cubic GaSb (gallium antimonide) (F-43m), under uniaxial strain perpendicular to (111), in-plane lattice parameters fixed
functional: r2SCAN
distance between the Ga-Sb neighbours that the load stretches most (at 0% tensile strain): 2.657 Å
distance between the Ga-Sb neighbours that the load stretches most (at 1.2% tensile strain): 2.677 Å
distance between the Ga-Sb neighbours that the load stretches most (at 3% tensile strain): 2.711 Å
distance between the Ga-Sb neighbours that the load stretches most (at 6% tensile strain): 2.774 Å
distance between the Ga-Sb neighbours that the load stretches most (at 9% tensile strain): 2.845 Å
distance between the Ga-Sb neighbours that the load stretches most (at 12% tensile strain): 2.931 Å